First-principles data

Formula & Space group & Functional & Electronic part of the relative permittivity at the r²SCAN level \\
\hline
Zn4Te3S & P-43m & r²SCAN & 7.32 \\
ZnLi2GeS4 & Pc & r²SCAN & 4.58 \\
stannite-type copper magnesium tin selenide & - & r²SCAN & 10.83 \\
SiAs4Te8 & F-43m & r²SCAN & 18.62 \\